compound, system, method, remark, result
amorphous gallium zinc oxide with an atomic Ga:Zn ratio of 2:1, "Zn atom (bonded to 5 O; to 4 O without the defect; 2.62 Å from the defect) (the lower in coupling of 2 such) at interstitial H (charge +1; as a hydroxyl; nearest metals Ga at 2.3 Å, Zn at 2.6 Å, Zn at 2.6 Å, Ga at 3.0 Å and Zn at 3.3 Å)", LAK on r2SCAN geometries, such values missed their lab check; a learned potential made the glass, QCC C_Q for Zn-67 9.6 MHz
amorphous gallium zinc oxide with an atomic Ga:Zn ratio of 1:5, "Zn atom (bonded to 4 O at 1.90 to 2.01 Å), pristine, quenched model 4", DFT (r2SCAN), "such values missed their lab check; a learned potential made the glass; the sign means little, as η is near 1", QCC C_Q for Zn-67 -11.7 MHz; EFG asymmetry parameter η 0.95
amorphous gallium zinc oxide with an atomic Ga:Zn ratio of 1:2, "Zn atom (neighbours O at 1.89, 1.92, 1.98 and 2.06 Å; nearest metal Zn at 3.00 Å; 2.43 Å from the defect) at interstitial H (charge +1; as a hydroxyl; nearest metals Ga at 2.3 Å, Zn at 2.4 Å, Ga at 2.4 Å, Ga at 2.6 Å and Zn at 2.7 Å)", DFT (r2SCAN), such values missed their lab check; a learned potential made the glass, QCC C_Q for Zn-67 21.4 MHz; EFG asymmetry parameter η 0.79
amorphous gallium zinc oxide with an atomic Ga:Zn ratio of 1:1, "Zn atom (bonded to 4 O; 3.99 Å from the defect) at an O vacancy (charge 0; the missing O was bonded to 2 Ga and 1 Zn; nearest metals Ga at 1.6 Å, Zn at 1.7 Å, Ga at 2.8 Å, Zn at 3.0 Å and Ga at 3.2 Å)", HSE06 on r2SCAN geometries, such values missed their lab check; a learned potential made the glass, QCC C_Q for Zn-67 35.5 MHz
amorphous indium zinc oxide with an atomic In:Zn ratio of 1:2, "Zn atom (bonded to 4 O; 2.42 Å from the defect) at interstitial H (charge -1; as a hydroxyl; nearest metals Zn at 2.4 Å, Zn at 2.4 Å, Zn at 2.4 Å, Zn at 2.4 Å and In at 2.5 Å)", HSE06 on r2SCAN geometries, "such values missed their lab check; a learned potential made the glass; it may ionize in a larger cell; metals trap two of the electrons, and in HSE06 such forms are almost never as stable as charge +1", QCC C_Q for Zn-67 19.2 MHz
amorphous In-Zn oxide (In:Zn = 1:5), "Zn atom (bonded to 4 O; 3.75 Å from the defect) at an O vacancy (charge +2; the missing O was bonded to 4 Zn; nearest metals Zn at 1.9 Å, Zn at 1.9 Å, Zn at 2.1 Å, Zn at 2.3 Å and Zn at 3.4 Å)", HSE06 on r2SCAN geometries, such values missed their lab check; a learned potential made the glass; includes a lasting rearrangement of the glass, QCC C_Q for Zn-67 11.2 MHz
amorphous In-Ga-Zn oxide (In:Ga:Zn = 2:1:3), "Zn atom (bonded to 4 O; 3.12 Å from the defect) at interstitial H (charge +1; as a hydroxyl; nearest metals In at 2.7 Å, In at 2.8 Å, Zn at 2.8 Å, Zn at 2.8 Å and Ga at 3.1 Å)", HSE06 on r2SCAN geometries, "such values missed their lab check; a learned potential made the glass; includes a lasting rearrangement of the glass; the sign means little, as η is near 1", QCC C_Q for Zn-67 -22.8 MHz